HfV<sub>2</sub>S<sub>4</sub>Se<sub>2</sub> (space group P-3m1) was studied in DFT (LDA), where its magnetization M equals 0.14 μ_B/atom. RuCoAl (space group Cmcm) (+1.6% biaxial strain in the (001) plane) was studied in optB88-vdW, where its magnetization M equals 0.70 μ_B/atom.